Computed values

Crystal	Symmetry	System	Functional	Surface energy γ [J m-2]
(10-10) ZnAgLi6 surface	R-3m	slab thickness = 3.9 Å	PBEsol	0.66